Calculations on ZnCuOS in Pmmm, No. 47 with MACE-MPA-0 (machine-learned potential) yield an E_f of -0.3 eV/atom.
With rSCAN, we obtain for SiGe in Imm2, No. 44 an E_f of 0.0 eV/atom.